1. CoMo4NbTa2W in Cm, no. 8: DFT (r2SCAN) density of states within about 0.4 eV of the Fermi level 0.573 states/eV per atom, spin polarisation near the Fermi level 15.35 %, largest spin moment on one atom 1.673 μB
2. Cd8S3Se3Te2 in Pm, no. 6, neutral Se monovacancy (V_Se) (site 1 of 2), 32-atom simulation cell: DFT-PBEsol calculated widest gap near the Fermi level 1.057 eV, calculated gap between filled and empty levels 1.057 eV
3. tantalum tungsten nitride (Ta2WN3) in P-6m2, no. 187, neutral N monovacancy (V_N) (next to 3 Ta and 3 W), 24-atom supercell, elemental reference states: DFT-PBEsol formation energy 2.27 eV
4. SrAuGa2Sn intermetallic in Imm2, no. 44, (100) facet, thickness t = 6.5 Å: DFT (r2SCAN) work function 3.91 eV
5. lanthanum gold aluminum silicide (La3AuAl3Si2) in P-62m, no. 189: DFT (r2SCAN) density of states within about 0.4 eV of the Fermi level 0.443 states/eV per atom
6. La4Ni3O8 in I4/mmm, Pb substituting for Ni (site 2 of 2), 1 in 6: r²SCAN+rVV10 density of states within about 0.4 eV of the Fermi level 0.092 states/eV per atom, spin polarisation near the Fermi level 32.09 %, net spin moment of the cell 3.996 μB, largest spin moment on one atom 0.877 μB
7. SrScP in P4/nmm, (100) surface, 4.2 Å film: PET-OMAD-S (machine-learned potential) surface energy 0.63 J/m²
8. Y5Sn3 in I4/mcm: DFT (r2SCAN) density of states within about 0.4 eV of the Fermi level 0.927 states/eV per atom
9. Pd5Au4Ag2 intermetallic in P-1, no. 2, substitutional Li impurity at the Ag site (Li_Ag), 1 out of 6: hybrid DFT (HSE06) density of states within about 0.4 eV of the Fermi level 0.297 states/eV per atom
10. Cd5STe4 in Cm, (010) surface, 4.5 Å film: DFT-PBEsol ionization energy 5.48 eV
11. AuCu2NiSn2 in C2/m, (100) surface, 19.5 Å film: r²SCAN+rVV10 work function 4.63 eV
12. Au2Cu3 intermetallic in P4/m, no. 83, substitutional Ni impurity at the Au site (Ni_Au), 1 out of 12: DFT (r2SCAN) substitution energy 0.33 eV